Within r2SCAN, an IrRuY<sub>2</sub>(111) slab in Fm-3m, No. 225 is found to have a surface energy of 1.64 J/m². a ScO(311) slab in Fm-3m, No. 225 was studied in PBEsol, where its surface energy equals 1.36 J/m². Within r2SCAN, an IrReHf<sub>2</sub>(101) slab in P4/mmm, No. 123 is found to have a surface energy of 2.85 J/m². Within r2SCAN, a Sn<sub>7</sub>Pt<sub>4</sub>Li(110) slab in P-43m, No. 215 is found to have a surface energy of 0.77 J/m². Within r2SCAN+rVV10, an In<sub>3</sub>BiTe<sub>2</sub>(001) slab in I4/mmm, No. 139 is found to have a surface energy of 0.45 J/m². a MgSr<sub>2</sub>TeO<sub>6</sub>(001) slab in C2/m, No. 12 was studied in r2SCAN, where its surface energy equals 1.41 J/m². a ReDyK<sub>2</sub>O<sub>6</sub>(100) slab in Fm-3m, No. 225 was studied in r2SCAN, where its surface energy equals 0.97 J/m². Within r2SCAN, an Al<sub>2</sub>Rh<sub>3</sub>(001) slab in I4/mmm, No. 139 is found to have a surface energy of 2.14 J/m². a Ga<sub>5</sub>AlB<sub>6</sub>O<sub>18</sub>(10-13) slab in P-3, No. 147 was studied in r2SCAN, where its surface energy equals 1.19 J/m². Within r2SCAN, a BiK<sub>3</sub>O(111) slab in P1, No. 1 is found to have a surface energy of 0.22 J/m². Within r2SCAN, a Cu<sub>2</sub>LiCs<sub>3</sub>Te<sub>2</sub>S(010) slab in Cmcm, No. 63 is found to have a surface energy of 0.09 J/m². Within r2SCAN, a Sc<sub>3</sub>CO<sub>2</sub>(150) slab in Immm, No. 71 is found to have a surface energy of 1.44 J/m². an Al<sub>3</sub>CoTi<sub>2</sub>(001) slab in P-4m2, No. 115 was studied in r2SCAN, where its surface energy equals 1.67 J/m². Within r2SCAN, the (210) surface of Ca3Lu2Ge5 in Pnma is found to have a surface energy of 0.88 J/m². a marcasite CoN<sub>2</sub>(101) slab was studied in r2SCAN, where its surface energy equals 1.07 J/m². a MnLiS<sub>2</sub>(101) slab in C2/m, No. 12 was studied in r2SCAN, where its surface energy equals 0.45 J/m². Within r2SCAN, a CsBO<sub>2</sub>(01-12) slab in R-3c, No. 167 is found to have a surface energy of 0.21 J/m². Within r2SCAN+rVV10, a TaAu<sub>2</sub>AgTe<sub>4</sub>(0001) slab in P3m1, No. 156 (remark: perhaps lowered by a distortion) is found to have a surface energy of 0.37 J/m². an AlTl<sub>4</sub>Br<sub>3</sub>Cl<sub>4</sub>(11-20) slab in P6<sub>3</sub>, No. 173 was studied in r2SCAN+rVV10, where its surface energy equals 0.17 J/m². a Ga<sub>2</sub>NiSrGe(112) slab in I4mm, No. 107 (nonmagnetic calculation) was studied in r2SCAN, where its surface energy equals 0.93 J/m². a WAlCsSi<sub>2</sub>N<sub>5</sub>(0001) slab in P3, No. 143 was studied in r2SCAN+rVV10, where its surface energy equals 0.13 J/m². Within r2SCAN, the (100) surface of Ag in Fm-3m is found to have a surface energy of 1.01 J/m². Measurements on Ag (Fm-3m) find a mean surface energy of 1.12 J/m² (solid at melting point). an IrSm<sub>2</sub>B<sub>3</sub>(10-12) slab in P6/mmm, No. 191 was studied in r2SCAN, where its surface energy equals 1.42 J/m². a M'-TaYO<sub>4</sub>(010) slab was studied in r2SCAN, where its surface energy equals 0.81 J/m².